DFT results

Formula	Symmetry	System	Method	Remark	Result
ZrCpCl adsorbed on Si-terminated ZrSi2(021) (axes c < a < b)	-	-	optB88-vdW//rev-vdW-DF2	the same calculation in rev-vdW-DF2 missed its lab check	E_f (vs. Zr(s), CH4(g), HCl(g), H2(g)) 1.16 eV
low-density amorphous structure of InGaZnO4 at 5.24 grams per cubic centimetre	-	O atom (neighbours Ga at 1.86 Å (which has 4 O), Zn at 1.94 Å (4 O), In at 2.21 Å (6 O)), pristine, quenched model 5	r2SCAN ΔSCF	not checked against measurements; a learned potential made the glass	ΔEB(O 1s) with respect to the pristine-film O average -0.09 eV
pristine CoSi2(111) terminated by a complete Si–Co–Si triple layer	-	reacted ClF3 (split into Cl (on Si) and 3 × F (on Si)), coverage 0.91 × 10¹⁴ cm⁻²	r2SCAN on r2SCAN+rVV10 geometries	other products may be lower	work function after adsorption 5.52 eV
GaAs	F-43m	under (111)[11-2] shear, all other stress components relaxed	r²SCAN	-	minimum phonon frequency over q-points commensurate with a small supercell at a shear strain of 28% (excluding acoustic modes at Γ, imaginary given as negative) 1.86 THz